Calculated properties

Cr₅Te₆Se₂ (C2/m, No. 12), Mn dopant on a Cr site (next to 1 Cr, 1 Se and 5 Te), site fraction 1/10 by DFT-r2SCAN -> near-Fermi-level density of states (DOS, window half-width ≈ 0.4 eV) 0.285 states/eV per atom, spin polarization near EF 60.55 %, total spin magnetic moment of the cell 29.54 Bohr magnetons, maximum atom-resolved spin moment 3.740 Bohr magnetons
Nb₁₂InSb₃ (Pmmm, No. 47), neutral C at an interstitial site, 32-atom cell, chemical potentials of the pure elements by MS0 (remark: doubtful: it includes the strain energy of another functional's geometry) -> formation energy E_f 1.77 eV
AgTl₂AsSe₄ (P1, No. 1) by DFT-HSE06 -> calculated largest Eg near the Fermi energy 2.001 eV, calculated E_LUMO − E_HOMO 2.001 eV
Zr₄Ti₄Cu₃Ag (Cm, No. 8) by PET-OMat-S (machine-learned potential) -> G_Hill 44.39 GPa, Hill Young's modulus EH 117.0 GPa, highest Gamma-point phonon wavenumber of the calculated cell 267.0 cm-1, enthalpy of mixing ΔH_mix from the I4mm end members ZrTiAg and ZrTiCu 14.77 meV/atom, Poisson's ratio νH in the Hill approximation 0.318, longitudinal sound velocity vl (polycrystalline) 5.017 km s⁻¹
Fe₂PtPdNi₂ (P4/mmm, No. 123), (101) face, 10.2 Å slab by DFT-r2SCAN -> near-Fermi-level density of states (DOS, window half-width ≈ 0.2 eV) 0.791 states/eV per atom, spin polarization near EF -57.53 %, maximum atom-resolved spin moment 3.264 Bohr magnetons
ZrTi3V6Ir2 (R3m) by PET-MAD-S 1.6 (machine-learned potential) -> G_Hill 56.29 GPa, Hill Young's modulus EH 151.0 GPa, highest Gamma-point phonon wavenumber of the calculated cell 353.9 cm-1, enthalpy of mixing ΔH_mix from the R-3m end members Zr₂V₃Ir and Ti₂V₃Ir 6.865 meV/atom, Poisson's ratio νH in the Hill approximation 0.341, longitudinal sound velocity vl (polycrystalline) 5.315 km s⁻¹
HfPd₄Al₃ (R-3m, No. 166), Nb dopant on a Hf site, site fraction 1/4 by PET-OMAD-S (machine-learned potential) -> substitution energy E_sub 1.32 eV
In₂Ga₅P₂As₅ (P1, No. 1), Cd dopant on an In site (next to 4 As), site fraction 1/4 by DFT-r2SCAN -> calculated largest Eg near the Fermi energy 0.782 eV, calculated E_LUMO − E_HOMO 0.000 eV
BaSrZrMnO₆ (F-43m, No. 216) by DFT-HSE06 (remark: not the ground state) -> calculated density 6.126 g cm⁻³, mean NN distance 2.107 Å, a 7.971 Å, Sr–neighbour distance averaged over the 12 closest atoms 2.820 Å, Ba–neighbour distance averaged over the 12 closest atoms 2.820 Å
Sr₂AuBi (P4/mmm, No. 123), neutral missing Au atom, 32-atom cell, chemical potentials of the pure elements by r2SCAN+SOC (remark: doubtful: it includes the strain energy of another functional's geometry) -> formation energy E_f 0.67 eV
YMnCrSi₂ (I-4m2, No. 119), neutral Y on the Cr site, 25-atom cell, chemical potentials of the pure elements by DFT-HSE06 (remark: doubtful: it includes the strain energy of another functional's geometry) -> formation energy E_f 2.11 eV
InGa₅Te₃Se₃ (Cm, No. 8), 2D sheet, 1 layer thick by r2SCAN+D3(BJ) (remark: doubtful) -> E_vac − E_CBM 3.48 eV